Computed values

unpassivated germanium (100) in the p(2×2) tilted-dimer structure, F atom (in F4W; bonded to W; F-W 1.93 Å; one of 2 alike) of the adsorbed product of the step WF5* → WF4* + F* (earlier: WF6 dissociates at its bond to F), surface coverage 0.78 nm⁻²
functional: HSE06 ΔSCF on r2SCAN+rVV10 geometries
remark: not checked against measurements; the product may have lower forms; less sure, as electrons probably drifted into a level that the hole pulls down
F 1s XPS chemical shift referenced to the F atom bonded to W in the free WF6 molecule: -4.96 eV